Formula & Case & Functional & Remark & Result \\
\hline
Si(nPr)Cl3 adsorbed on Si(100)-(2×1), with one Cl on each dimer atom & coverage 0.85 per nm², intact & r²SCAN+rVV10 & not checked against measurements & E_ads (negative for stable adsorption) -0.41 eV \\
HexSH adsorbed on dried amorphous SiO2, with strained, exposed Si and 1.4 free OH per nm² & coverage 0.69 per nm², intact & r²SCAN+rVV10 & this method missed its lab check; one small patch, and a learned potential made the glass; the surface is metastable, as it has a lower form & E_ads (negative for stable adsorption) -1.27 eV \\
CH₃CH₂CH₂CH₃ on Ru(0001) & - & optB88-vdW//rev-vdW-DF2 & the same calculation in rev-vdW-DF2 missed its lab check & adsorption energy (negative values indicate binding) -0.61 eV; formation energy with CH₄(g) and H₂(g) as reference states 1.35 eV \\
N(ads) on bare Mo(110), atomic adsorption & coverage 0.89 per nm² & RPBE & the same calculation in r2SCAN+rVV10 missed its lab check & E_ads (negative for stable adsorption) -6.49 eV; Ead referenced to 0.5 N₂ -1.43 eV \\